Relaxed structures from a DFT study of acetic acid adsorbed on bare Pd(111)

They can include metastable forms and reference structures, such as a clean host or a free molecule. Learned potentials proposed many of the starting structures, and made any amorphous part.

A slab (C2H4O2Pd64), relaxed in r2SCAN+rVV10 with the first 32 atoms held:
72
Lattice="11.0037 0 0 -5.5019 9.5295 0 0 0 28" pbc="T T F"
Pd 0 1.589 5
Pd 2.751 1.589 5
Pd 5.503 1.589 5
Pd 8.254 1.589 5
Pd -1.375 3.971 5
Pd 1.375 3.971 5
Pd 4.127 3.971 5
Pd 6.878 3.971 5
Pd -2.751 6.354 5
Pd 0 6.354 5
Pd 2.751 6.354 5
Pd 5.503 6.354 5
Pd -4.127 8.736 5
Pd -1.375 8.736 5
Pd 1.375 8.736 5
Pd 4.127 8.736 5
Pd 1.375 0.794 7.246
Pd 4.127 0.794 7.246
Pd 6.878 0.794 7.246
Pd 9.629 0.794 7.246
Pd 0 3.177 7.246
Pd 2.751 3.177 7.246
Pd 5.503 3.177 7.246
Pd 8.254 3.177 7.246
Pd -1.375 5.559 7.246
Pd 1.375 5.559 7.246
Pd 4.127 5.559 7.246
Pd 6.878 5.559 7.246
Pd -2.751 7.942 7.246
Pd 0 7.942 7.246
Pd 2.751 7.942 7.246
Pd 5.503 7.942 7.246
Pd 0.003 0 9.475
Pd 2.752 0 9.477
Pd 5.503 -0.001 9.48
Pd -1.375 2.382 9.478
Pd 1.378 2.39 9.494
Pd 4.131 2.381 9.477
Pd 6.879 2.383 9.479
Pd -2.747 4.765 9.477
Pd 0.013 4.757 9.503
Pd 2.742 4.757 9.5
Pd 5.502 4.765 9.477
Pd -4.124 7.145 9.48
Pd -1.375 7.146 9.474
Pd 1.377 7.149 9.479
Pd 4.13 7.146 9.472
Pd 2.753 9.528 9.48
Pd 0.001 1.567 11.724
Pd 2.771 1.569 11.725
Pd 5.516 1.582 11.738
Pd 8.26 1.581 11.736
Pd -1.383 3.968 11.733
Pd 4.156 3.968 11.732
Pd 6.888 3.966 11.736
Pd 5.514 6.349 11.737
Pd -2.741 6.35 11.74
Pd 0 6.366 11.731
Pd 2.772 6.365 11.727
Pd -4.115 8.726 11.736
Pd -1.364 8.73 11.738
Pd 1.386 8.734 11.743
Pd 4.137 8.728 11.734
Pd 1.386 3.972 11.814
H 1.373 6.014 13.647
O 1.404 3.683 13.974
O 1.402 5.838 14.633
C 1.424 4.542 14.853
C 1.493 4.184 16.3
H 1.379 3.112 16.422
H 2.461 4.501 16.693
H 0.724 4.723 16.852

A slab (C2H4O2Pd64), relaxed in r2SCAN+rVV10 with the first 32 atoms held:
72
Lattice="11.0037 0 0 -5.5019 9.5295 0 0 0 28" pbc="T T F"
Pd 0 1.589 5
Pd 2.751 1.589 5
Pd 5.503 1.589 5
Pd 8.254 1.589 5
Pd -1.375 3.971 5
Pd 1.375 3.971 5
Pd 4.127 3.971 5
Pd 6.878 3.971 5
Pd -2.751 6.354 5
Pd 0 6.354 5
Pd 2.751 6.354 5
Pd 5.503 6.354 5
Pd -4.127 8.736 5
Pd -1.375 8.736 5
Pd 1.375 8.736 5
Pd 4.127 8.736 5
Pd 1.375 0.794 7.246
Pd 4.127 0.794 7.246
Pd 6.878 0.794 7.246
Pd 9.629 0.794 7.246
Pd 0 3.177 7.246
Pd 2.751 3.177 7.246
Pd 5.503 3.177 7.246
Pd 8.254 3.177 7.246
Pd -1.375 5.559 7.246
Pd 1.375 5.559 7.246
Pd 4.127 5.559 7.246
Pd 6.878 5.559 7.246
Pd -2.751 7.942 7.246
Pd 0 7.942 7.246
Pd 2.751 7.942 7.246
Pd 5.503 7.942 7.246
Pd 0.003 0 9.48
Pd 5.503 0.002 9.477
Pd -1.372 2.381 9.473
Pd 1.375 2.384 9.477
Pd 4.127 2.381 9.478
Pd 6.879 2.382 9.48
Pd 0.003 4.778 9.503
Pd 2.754 4.762 9.478
Pd 5.503 4.765 9.48
Pd 8.252 4.763 9.479
Pd -4.125 7.148 9.474
Pd -1.363 7.141 9.501
Pd 1.37 7.142 9.495
Pd 4.126 7.147 9.476
Pd -2.75 9.527 9.477
Pd 2.753 9.528 9.475
Pd 0.009 1.58 11.738
Pd 2.76 1.582 11.736
Pd 5.512 1.586 11.735
Pd 8.265 1.584 11.734
Pd -1.375 3.948 11.73
Pd 1.392 3.947 11.735
Pd 4.139 3.962 11.738
Pd 6.883 3.963 11.743
Pd -2.763 6.348 11.728
Pd 2.777 6.346 11.726
Pd 5.511 6.347 11.737
Pd -4.12 8.73 11.74
Pd -1.377 8.744 11.731
Pd 1.394 8.746 11.724
Pd 4.139 8.731 11.736
Pd 0.004 6.342 11.815
H -1.764 5.311 13.645
O 0.221 6.533 13.975
O -1.635 5.436 14.631
C -0.534 6.12 14.853
C -0.262 6.359 16.3
H 0.622 6.977 16.415
H -0.12 5.4 16.8
H -1.129 6.839 16.757

A slab (C2H4O2Pd64), relaxed in r2SCAN+rVV10 with the first 32 atoms held:
72
Lattice="11.0037 0 0 -5.5019 9.5295 0 0 0 28" pbc="T T F"
Pd 0 1.589 5
Pd 2.751 1.589 5
Pd 5.503 1.589 5
Pd 8.254 1.589 5
Pd -1.375 3.971 5
Pd 1.375 3.971 5
Pd 4.127 3.971 5
Pd 6.878 3.971 5
Pd -2.751 6.354 5
Pd 0 6.354 5
Pd 2.751 6.354 5
Pd 5.503 6.354 5
Pd -4.127 8.736 5
Pd -1.375 8.736 5
Pd 1.375 8.736 5
Pd 4.127 8.736 5
Pd 1.375 0.794 7.246
Pd 4.127 0.794 7.246
Pd 6.878 0.794 7.246
Pd 9.629 0.794 7.246
Pd 0 3.177 7.246
Pd 2.751 3.177 7.246
Pd 5.503 3.177 7.246
Pd 8.254 3.177 7.246
Pd -1.375 5.559 7.246
Pd 1.375 5.559 7.246
Pd 4.127 5.559 7.246
Pd 6.878 5.559 7.246
Pd -2.751 7.942 7.246
Pd 0 7.942 7.246
Pd 2.751 7.942 7.246
Pd 5.503 7.942 7.246
Pd 2.752 0.002 9.476
Pd 8.255 0 9.48
Pd -1.375 2.383 9.478
Pd 1.378 2.382 9.479
Pd 4.13 2.381 9.479
Pd 6.881 2.383 9.475
Pd -2.747 4.775 9.498
Pd 0.004 4.762 9.477
Pd 2.753 4.766 9.479
Pd 5.503 4.764 9.476
Pd -4.114 7.143 9.498
Pd -1.385 7.139 9.504
Pd 1.376 7.149 9.476
Pd 4.13 7.148 9.476
Pd -5.5 9.528 9.477
Pd 0.004 9.527 9.475
Pd 0.013 1.585 11.737
Pd 2.764 1.587 11.738
Pd 5.515 1.582 11.735
Pd 8.266 1.58 11.738
Pd 6.882 3.949 11.725
Pd -1.353 3.953 11.731
Pd 1.39 3.966 11.74
Pd 4.135 3.964 11.734
Pd 0.034 6.348 11.731
Pd 2.763 6.349 11.738
Pd 5.497 6.35 11.726
Pd -4.121 8.748 11.73
Pd 1.391 8.731 11.741
Pd 4.136 8.733 11.739
Pd -1.354 8.75 11.729
Pd -2.734 6.353 11.816
H -0.951 7.373 13.643
O -2.977 6.216 13.976
O -1.104 7.286 14.63
C -2.226 6.638 14.853
C -2.52 6.438 16.302
H 7.488 6.025 16.424
H -1.78 5.751 16.718
H -2.422 7.383 16.834

A slab (Pd64), relaxed in r2SCAN+rVV10 with the first 32 atoms held:
64
Lattice="11.0037 0 0 -5.5019 9.5295 0 0 0 24" pbc="T T F"
Pd 0 1.589 5
Pd 2.751 1.589 5
Pd 5.503 1.589 5
Pd 8.254 1.589 5
Pd -1.375 3.971 5
Pd 1.375 3.971 5
Pd 4.127 3.971 5
Pd 6.878 3.971 5
Pd -2.751 6.354 5
Pd 0 6.354 5
Pd 2.751 6.354 5
Pd 5.503 6.354 5
Pd -4.127 8.736 5
Pd -1.375 8.736 5
Pd 1.375 8.736 5
Pd 4.127 8.736 5
Pd 1.375 0.794 7.246
Pd 4.127 0.794 7.246
Pd 6.878 0.794 7.246
Pd 9.629 0.794 7.246
Pd 0 3.177 7.246
Pd 2.751 3.177 7.246
Pd 5.503 3.177 7.246
Pd 8.254 3.177 7.246
Pd -1.375 5.559 7.246
Pd 1.375 5.559 7.246
Pd 4.127 5.559 7.246
Pd 6.878 5.559 7.246
Pd -2.751 7.942 7.246
Pd 0 7.942 7.246
Pd 2.751 7.942 7.246
Pd 5.503 7.942 7.246
Pd 0.001 0 9.481
Pd 2.752 0 9.48
Pd 5.503 0 9.48
Pd 8.254 0 9.48
Pd -1.375 2.382 9.48
Pd 1.376 2.382 9.48
Pd 4.127 2.382 9.48
Pd 6.878 2.382 9.48
Pd -2.75 4.764 9.48
Pd 0.001 4.765 9.481
Pd 2.752 4.765 9.48
Pd 5.503 4.765 9.48
Pd -4.125 7.147 9.48
Pd -1.375 7.147 9.48
Pd 1.376 7.147 9.48
Pd 4.127 7.147 9.48
Pd 0.011 1.583 11.737
Pd 2.762 1.582 11.737
Pd 5.513 1.583 11.737
Pd 8.263 1.583 11.737
Pd -1.365 3.965 11.737
Pd 1.386 3.965 11.737
Pd 4.137 3.965 11.736
Pd 6.888 3.965 11.737
Pd -2.74 6.347 11.736
Pd 0.011 6.347 11.737
Pd 2.762 6.347 11.737
Pd 5.512 6.348 11.737
Pd -4.116 8.73 11.737
Pd -1.365 8.73 11.737
Pd 1.386 8.73 11.737
Pd 4.137 8.73 11.737

A slab (C2H4O2Pd64), relaxed in rev-vdW-DF2 with the first 32 atoms held:
72
Lattice="11.0752 0 0 -5.5376 9.5914 0 0 0 28.182" pbc="T T F"
Pd 0 1.599 5.033
Pd 2.769 1.599 5.033
Pd 5.539 1.599 5.033
Pd 8.308 1.599 5.033
Pd -1.384 3.997 5.033
Pd 1.384 3.997 5.033
Pd 4.154 3.997 5.033
Pd 6.923 3.997 5.033
Pd -2.769 6.395 5.033
Pd 0 6.395 5.033
Pd 2.769 6.395 5.033
Pd 5.539 6.395 5.033
Pd -4.154 8.793 5.033
Pd -1.384 8.793 5.033
Pd 1.384 8.793 5.033
Pd 4.154 8.793 5.033
Pd 1.384 0.799 7.293
Pd 4.154 0.799 7.293
Pd 6.923 0.799 7.293
Pd 9.692 0.799 7.293
Pd 0 3.198 7.293
Pd 2.769 3.198 7.293
Pd 5.539 3.198 7.293
Pd 8.308 3.198 7.293
Pd -1.384 5.595 7.293
Pd 1.384 5.595 7.293
Pd 4.154 5.595 7.293
Pd 6.923 5.595 7.293
Pd -2.769 7.994 7.293
Pd 0 7.994 7.293
Pd 2.769 7.994 7.293
Pd 5.539 7.994 7.293
Pd 2.765 0.005 9.535
Pd 5.538 0 9.534
Pd 8.305 0.002 9.54
Pd 11.073 0.001 9.537
Pd 1.382 2.4 9.539
Pd 4.152 2.399 9.539
Pd 6.922 2.4 9.534
Pd 9.687 2.401 9.537
Pd 0 4.795 9.536
Pd 2.766 4.799 9.539
Pd 5.534 4.797 9.536
Pd 1.381 7.197 9.535
Pd 4.152 7.197 9.536
Pd -2.769 4.809 9.558
Pd -4.145 7.191 9.559
Pd -1.398 7.188 9.562
Pd 0.004 1.6 11.808
Pd 2.772 1.601 11.809
Pd 5.542 1.597 11.806
Pd 8.31 1.595 11.809
Pd -1.371 3.984 11.801
Pd 1.39 3.996 11.81
Pd 4.153 3.994 11.805
Pd 6.917 3.98 11.794
Pd 0.023 6.394 11.8
Pd 2.771 6.395 11.809
Pd 5.524 6.395 11.795
Pd -4.157 8.808 11.801
Pd -1.372 8.81 11.797
Pd 1.39 8.793 11.811
Pd 4.155 8.794 11.81
Pd -2.761 6.398 11.897
H -0.96 7.43 13.746
O -2.999 6.261 14.078
O -1.119 7.345 14.743
C -2.252 6.698 14.963
C -2.579 6.536 16.416
H 7.604 5.914 16.531
H -1.726 6.088 16.943
H -2.755 7.528 16.858

A slab (C2H4O2Pd64), relaxed in vdW-DF2 with the first 32 atoms held:
72
Lattice="11.5682 0 0 -5.7841 10.0183 0 0 0 29.4364" pbc="T T F"
Pd 0 1.671 5.257
Pd 2.892 1.671 5.257
Pd 5.785 1.671 5.257
Pd 8.677 1.671 5.257
Pd -1.446 4.175 5.257
Pd 1.445 4.175 5.257
Pd 4.339 4.175 5.257
Pd 7.231 4.175 5.257
Pd -2.892 6.68 5.257
Pd 0 6.68 5.257
Pd 2.892 6.68 5.257
Pd 5.785 6.68 5.257
Pd -4.339 9.184 5.257
Pd -1.446 9.184 5.257
Pd 1.445 9.184 5.257
Pd 4.339 9.184 5.257
Pd 1.445 0.835 7.618
Pd 4.339 0.835 7.618
Pd 7.231 0.835 7.618
Pd 10.123 0.835 7.618
Pd 0 3.34 7.618
Pd 2.892 3.34 7.618
Pd 5.785 3.34 7.618
Pd 8.677 3.34 7.618
Pd -1.446 5.844 7.618
Pd 1.445 5.844 7.618
Pd 4.339 5.844 7.618
Pd 7.231 5.844 7.618
Pd -2.892 8.349 7.618
Pd 0 8.349 7.618
Pd 2.892 8.349 7.618
Pd 5.785 8.349 7.618
Pd -0.001 0 9.958
Pd 2.89 0.004 9.956
Pd 5.785 -0.001 9.955
Pd 8.676 0.002 9.962
Pd 1.445 2.506 9.961
Pd 4.338 2.505 9.961
Pd 7.231 2.507 9.956
Pd 10.119 2.508 9.959
Pd -2.891 5.024 9.982
Pd 0.001 5.008 9.958
Pd 2.891 5.012 9.96
Pd 5.782 5.01 9.957
Pd -4.327 7.509 9.983
Pd -1.46 7.507 9.988
Pd 1.443 7.518 9.956
Pd 4.339 7.516 9.957
Pd 0.007 1.669 12.33
Pd 2.9 1.671 12.331
Pd 5.792 1.665 12.329
Pd 8.684 1.664 12.331
Pd -1.427 4.158 12.322
Pd 1.456 4.172 12.333
Pd 4.341 4.17 12.328
Pd 7.227 4.152 12.314
Pd 0.031 6.678 12.322
Pd 2.898 6.678 12.33
Pd 5.769 6.678 12.316
Pd -4.34 9.203 12.321
Pd -1.426 9.204 12.317
Pd 1.457 9.182 12.332
Pd 4.342 9.184 12.332
Pd -2.882 6.683 12.416
H -1.077 7.773 14.471
O -3.111 6.556 14.746
O -1.246 7.672 15.447
C -2.389 6.988 15.648
C -2.702 6.795 17.114
H 7.923 6.269 17.221
H -1.899 6.226 17.585
H -2.751 7.766 17.609
